| Formula | Symmetry | Case | Functional | Remark | Result |
|---|---|---|---|---|---|
| amorphous In-Ga-Zn oxide (In:Ga:Zn = 10:1:1) | - | In atom (with a share of the trapped electrons; neighbours O at 2.16, 2.19, 2.22, 2.25 and 2.43 Å; nearest metal In at 3.01 Å; 2.09 Å from the defect) at an O vacancy (charge 0; the missing O was bonded to 3 In; nearest metals In at 1.4 Å, In at 2.1 Å, In at 2.2 Å, In at 3.2 Å and In at 3.6 Å) | r²SCAN ΔSCF | not checked against measurements; a learned potential made the glass | ΔBE(In 3d) relative to the In mean in the defect-free film -0.07 eV |
| bare Mo(110) | - | Si atom (bonded to 3 C and Cl) of intact adsorbed SiMe3Cl, coverage 0.89 per nm² | r²SCAN ΔSCF on r²SCAN+rVV10 geometries | not checked against measurements; at best metastable, as a reacted form is lower | Si 2p3/2 core-level shift (CLS) referenced to Si with 3 C and one Cl as neighbors in the free chlorotrimethylsilane molecule, with the adsorbate-free substrate's work function added -0.71 eV; initial-state part of the Si 2p3/2 shift (relative to Si bonded to 3 C and Cl in gaseous SiMe3Cl, after adding the adsorbate-free surface's work function) 1.36 eV; final-state (screening) part of the Si 2p3/2 shift (relative to Si bonded to 3 C and Cl in gaseous SiMe3Cl, after adding the adsorbate-free surface's work function) -2.07 eV |
| HBr adsorbate on a clean wurtzite ZnO(10-10) slab | - | coverage 0.75 per nm², intact | HSE06-D3//r²SCAN+rVV10 | not checked against measurements; at best metastable, as a reacted form is lower in r2SCAN+rVV10 | ΔE_ads (negative means binding) -0.63 eV |
| SiO2 on (001) silicon (model 2) | - | Si atom (bonded to 1 F at 1.60 Å, 1 O at 1.64 Å and 2 Si at 2.35 to 2.37 Å; bonded to the added F; 2.7 Å into the Si from the interface) at a regular Si-Si bond with added 2 F (charge 0; 1.1 Å into the Si from the interface) in a stack | HSE06 ΔSCF | atoms' shifts narrowly missed their lab check; one small model of the interface; the frozen core made Si's shifts 12% too large in test molecules | Si 2p CLS vs. the same atom with the defect absent 0.96 eV |
| hydroxylated monoclinic HfO2(-111), with 2.3 terminal OH and 2.3 bridging OH per nm² | - | O atom (in C2F3O2; bonded to C, and to Hf of the surface; one of 2 alike) of reacted CF3COOH (split into C2F3O2 (on Hf) and H (on O)), coverage 0.76 per nm² | r²SCAN ΔSCF on r²SCAN+rVV10 geometries | not checked against measurements; other products may be lower | O 1s binding energy minus that of O bonded to C in gaseous CF3COOH -1.77 eV; initial-state part of BE(O 1s) − BE(1s of C-bonded O in CF3COOH gas) 0.12 eV; final-state term of ΔBE(O 1s) vs. gas-phase CF3COOH (reference O bonded to C) -1.89 eV |
| a single Co adatom on Co(0001) with Ge in a quarter of its top layer | - | - | transition-state theory on RPBE | not checked against measurements; the added element's arrangement is assumed; the prefactor is assumed, and may be tenfold off | site-exchange rate per path with a top-layer atom, 25 °C 0.00066 s⁻¹; site-exchange rate per path with a top-layer atom, 100 °C 0.86 s⁻¹; site-exchange rate per path with a top-layer atom, 250 °C 3100 s⁻¹; site-exchange rate per path with a top-layer atom, 400 °C 290000 s⁻¹ |
| Mo-substitutional Ta in freestanding ML 2H-MoS2 | - | - | HSE06 hybrid DFT | a lower bound, as the guest's own compounds aren't counted; not checked against measurements | E_f (q = 0, Mo-rich, μ_Ta = μ(bcc Ta)) -0.32 eV; E_f (q = 0, S-rich, μ_Ta = μ(bcc Ta)) -3.24 eV |
| RuO(CH2CHCHCH2)* → RuO* + CH2CHCHCH2* on Ru(10-11) | - | - | r²SCAN+rVV10//rev-vdW-DF2 | this method puts whole depositions too far uphill | reaction energy for separately adsorbed reactants and products -0.18 eV |
| 5-layer stack of GaSe in AbbA BccB AbbA BccB AbbA stacking | - | sites lettered from the bottom, anions in capitals | DFT-LDA | not checked against measurements; the LDA lacks long-range dispersion | binding energy per pair of adjacent layers 8.88 meV/Å^2 |
| gas-phase reaction SiH3OCH(CH3)2 → SiH2OCH(CH3)2 + H | - | - | optB88-vdW//PBE0-D3(BJ) | not checked against measurements | 298 K enthalpy of reaction 372.1 kJ/mol |
| reaction Si2H6* → 2 SiH3* on Si-terminated hexagonal MoSi2(10-11) | - | - | harmonic transition-state theory on RPBE//rev-vdW-DF2 | the saddle is mainly another motion than the bond's breaking | base-10 logarithm of the per-site reverse rate constant in s⁻¹ at 300 °C and unit coverages -3.4; log₁₀ of the surface reaction probability per collision from the gas phase at 300 °C -14.6 |
| O-vacancy defect near the interface of an amorphous Al2O3 film on amorphous InGaZn4O7 | - | 3.7 Å into the amorphous InGaZn4O7 from interface 1, at a site bonded to 1 In + 3 Zn, Fermi level at the VBM of amorphous InGaZn4O7, against O2 molecules | r2SCAN meta-GGA | one site in one model; not converged with the cell's size; a lower structure may be missing; not checked against measurements | formation energy (q = +2) 1.13 eV |
| gaseous GeH3(SH) | - | name: (sulfanyl)germane | ωB97X-D3(BJ) | - | Ge partial atomic charge (Hirshfeld) 0.27 e; Hirshfeld atomic charge of each terminal H bound to the Ge centre -0.06 e; Hirshfeld charge on the SH ligand -0.11 e |
| tetragonal copper dialuminide (CuAl2) | I4/mcm, no. 140 | N-O interstitial pair, θ phase structure, 96-site supercell, 2.65 Å apart, sharing 2 host neighbours, N beside 4 Al, O beside 4 Al | RPBE on rescaled r²SCAN geometries | not checked against measurements | E_bind (> 0 attractive, < 0 repulsive) 0.196 eV |
| Re(0001) with 3.8×10¹⁴ cm⁻² F adsorbed on the terrace | - | etch step *ReF + *F → ReF2(g) (the Re is an adatom, and takes F from the terrace), 1.05 nm² cell | transition-state theory on rev-vdW-DF2//r²SCAN+rVV10 | not checked against measurements; the products lie above the transition state | log10 of the first-order rate constant k (s⁻¹) for crossing the barrier at 25 °C 4.4; log10 of the first-order rate constant k (s⁻¹) for crossing the barrier at 250 °C 8.1; log10 of the first-order rate constant k (s⁻¹) for crossing the barrier at 600 °C 10.0 |
| formation of dissolved [Cu(C4H4O5)(H2O)5] from [Cu(H2O)6]²⁺ and C4H4O5²⁻ in water with release of H2O | - | ligand, in any protonation state: L-malate | LC-ωPBE-D3(BJ)/SMD//B3LYP-D4 with no outer waters | the same calculation in ωB97M-V/SMD missed its lab check; the method's mean absolute error on like measurements is 8.8 log units | log10 of the association constant at 25 °C 13.6 |
| gaseous Hf(OEt) | - | name: ethoxohafnium | CCSD(T)//ωB97X-D3(BJ) | not checked against measurements; spin-contaminated | adiabatic IE 6.05 eV |
| first transition state in the aqueous oxidation of the Si-Si bond of Si(SiH3)2(OH)-SiH3 (a cluster model of silicon) by HO2⁻ | - | 4 further explicit waters, etchant at 1 mol/L, multistep oxidation; at this point: Si-O forms | B3LYP-D4/C-PCM | - | Si–Si(leaving group) distance 2.351 angstrom; absolute value of the imaginary frequency 92 cm^-1; d(Si–O) of the forming bond 2.329 angstrom; ∠(forming bond, bond to LG) 81 deg |
| RhCl2 on the (111) surface of rhodium precovered with 15.9 silicon atoms per nm² | - | 1.01 nm² cell | r²SCAN+rVV10//rev-vdW-DF2 | the same calculation in rev-vdW-DF2 missed its lab check on clean surfaces; a bond is so stretched that an adsorbate may be little more than its pieces; the slab's lower magnetic state isn't used | energy of formation from Rh(s), HCl(g) and H2(g) -2.40 eV; ΔE_ads relative to the clean surface (positive = weaker adsorption) -0.81 eV |
| amorphous ternary oxide containing indium and zinc in a mole ratio of 1 to 3 | - | Zn atom (bonded to 4 O; 3.07 Å from the defect) at interstitial H (charge -1; as H on metal; nearest metals Zn at 1.7 Å, Zn at 1.7 Å, Zn at 2.9 Å, In at 2.9 Å and Zn at 3.1 Å) | LAK on r²SCAN geometries | such values missed their lab check; a learned potential made the glass; usually not the lowest form at this charge | ⁶⁷Zn quadrupole coupling constant (C_Q) 20.3 MHz |
| interstitial hydrogen in amorphous indium gallium zinc oxide (In:Ga:Zn = 2:1:3) | - | 162-atom sample no. 5 | HISS | a learned potential made the glass; not checked against measurements | E_c − E(+1/-1) between the ground-state sites of the two charge states (q = -1: hydride only) -0.61 eV; E_C − ε(+1/-1) with each charge state at its lowest-energy site -0.61 eV |
| amorphous In-Ga-Zn oxide (In:Ga:Zn = 2:2:1) | - | Zn atom (bonded to 4 O; 2.75 Å from the defect) at interstitial H (charge -1; as H on metal; nearest metals Ga at 1.7 Å, Zn at 1.8 Å, Zn at 2.7 Å, Ga at 3.0 Å and Ga at 3.1 Å) | r2SCAN meta-GGA | not checked against measurements; a learned potential made the glass; usually not the lowest form at this charge; without the cell's charged background, about 0.2 eV higher per unit of positive charge; with the core hole its sign may differ | Zn 1s binding energy shift without final-state effects, relative to the Zn average in the defect-free film 0.27 eV; initial-state Zn 1s core-level shift (CLS) from the same atom's binding energy in the pristine structure 0.03 eV |
| 4H-silicon carbide | - | magnesium substituting for silicon (MgSi), 4H polytype, charge +1, spin 3/2, on the quasi-cubic site of Si, about C3v symmetry, nucleus: C with 4 Si at 1.88 to 1.90 Å, 2.91 Å from the atom with the most spin, mean of 6 alike | HSE06 hybrid DFT | - | principal ¹³C hyperfine coupling constant of smallest magnitude 1.06 MHz; ¹³C hyperfine tensor eigenvalue with the second-largest absolute value 1.25 MHz; principal ¹³C hyperfine coupling constant of largest magnitude 8.15 MHz; core contribution to A_iso(¹³C) -2.70 MHz |
| cubic BiPtSe | P213, no. 198 | r2SCAN structure | r²SCAN with spin–orbit coupling + Boltzmann transport with a constant relaxation time | the same calculation in r2SCAN missed its lab check on Hall coefficients for a constant mean free path; the mean Hall coefficient's sign depends on the scattering that is assumed | normal Hall coefficient at 295 K (low field, negative for n-type conduction) -4.95 ×10⁻¹⁰ m³/C |